Calculated properties

Crystal  Space group  Functional  Energy of formation [eV/atom]
NbWRu2Ni4Si10  C2  MACE-MPA-0 (machine-learned potential)  -0.29